Computed values

crystal; case; functional; remark; ⁶⁷Zn C_Q [MHz]; EFG asymmetry parameter η
amorphous InGaZnO4 of low density (5.53 g/cm³); "Zn atom (bonded to 4 O; 3.30 Å from the defect) at an O vacancy holding two H (charge 0; as two H on metals; the missing O was bonded to 2 In and 2 Zn; nearest metals In at 2.0 Å, Zn at 2.2 Å, In at 2.3 Å, Zn at 2.5 Å and Zn at 3.5 Å)"; DFT (r2SCAN); "such values missed their lab check; a learned potential made the glass"; -10.7; 0.69